DFT results

r2SCAN+rVV10 with HSE06 band edges predicts that CdSnAs2(101)/HfSiO4(100) has an Ev(CdSnAs2) - Ev(HfSiO4) of 4.38 eV and an Ec(CdSnAs2) - Ec(HfSiO4) of -2.72 eV.
r2SCAN+rVV10 with HSE06 band edges gives MoSe2(0001)/YN(100) an Ev(MoSe2) - Ev(YN) of -0.664 eV and an Ec(MoSe2) - Ec(YN) of -0.327 eV.
r2SCAN+rVV10 with HSE06 band edges gives PbS(110)/NbRuSb(110), coincidence cell 3 an Ev(PbS) - Ev(NbRuSb) of -0.302 eV and an Ec(PbS) - Ec(NbRuSb) of -0.852 eV.
r2SCAN+rVV10 with HSE06 band edges predicts that cubic ZnS(110)/LiTaO3(11-20) has an Ev(ZnS) - Ev(LiTaO3) of 2.27 eV and an Ec(ZnS) - Ec(LiTaO3) of 0.435 eV.
r2SCAN+rVV10 with HSE06 band edges predicts that P21 AsS2(100) on Pnma Ca2Sn(001) has an Ev(AsS2) - Ev(Ca2Sn) of -1.57 eV and an Ec(AsS2) - Ec(Ca2Sn) of 0.100 eV.
r2SCAN+rVV10 with HSE06 band edges gives P41212 TeO2(110) on P-3m1 Tm2O2S(0001) (remark: 4f levels left out) an Ev(TeO2) - Ev(Tm2O2S) of -0.701 eV and an Ec(TeO2) - Ec(Tm2O2S) of -0.707 eV.
r2SCAN+rVV10 with HSE06 band edges gives BaH2(011)/WSe2(0001), coincidence cell 2 an Ev(BaH2) - Ev(WSe2) of -0.480 eV and an Ec(BaH2) - Ec(WSe2) of 1.99 eV.
r2SCAN+rVV10 with HSE06 band edges gives PrOI(001)/BaSnO3(100) (remark: 4f levels left out) an Ev(PrOI) - Ev(BaSnO3) of -0.860 eV and an Ec(PrOI) - Ec(BaSnO3) of 0.876 eV.
r2SCAN+rVV10 with HSE06 band edges gives PtS2(0001)/Li3TaO4(001) an Ev(PtS2) - Ev(Li3TaO4) of 1.59 eV and an Ec(PtS2) - Ec(Li3TaO4) of -3.36 eV.
r2SCAN+rVV10 with HSE06 band edges gives RuGa2(010)/SiO2(101) [P4_12_12] an Ev(RuGa2) - Ev(SiO2) of 4.21 eV and an Ec(RuGa2) - Ec(SiO2) of -2.76 eV.
r2SCAN+rVV10 with HSE06 band edges gives Ba2TiSi2O8(100)/ScAlO3(110) an Ev(Ba2TiSi2O8) - Ev(ScAlO3) of -0.535 eV and an Ec(Ba2TiSi2O8) - Ec(ScAlO3) of -1.21 eV.
r2SCAN+rVV10 with HSE06 band edges gives Pb2O3(100)/Rb2S(110) an Ev(Pb2O3) - Ev(Rb2S) of -0.981 eV and an Ec(Pb2O3) - Ec(Rb2S) of -1.95 eV.
r2SCAN+rVV10 with HSE06 band edges gives GaBO3(10-14)/GeS(100) an Ev(GaBO3) - Ev(GeS) of -4.06 eV and an Ec(GaBO3) - Ec(GeS) of 0.560 eV.
r2SCAN+rVV10 with HSE06 band edges predicts that Ba2HfS4(001)/CaO(100) has an Ev(Ba2HfS4) - Ev(CaO) of 1.01 eV and an Ec(Ba2HfS4) - Ec(CaO) of -2.68 eV.
r2SCAN+rVV10 with HSE06 band edges gives Pb3O4(110)/SrF2(111) an Ev(Pb3O4) - Ev(SrF2) of 4.00 eV and an Ec(Pb3O4) - Ec(SrF2) of -3.33 eV.
r2SCAN+rVV10 with HSE06 band edges gives RuP2(010)/CuInS2(103) an Ev(RuP2) - Ev(CuInS2) of -0.414 eV and an Ec(RuP2) - Ec(CuInS2) of -0.557 eV.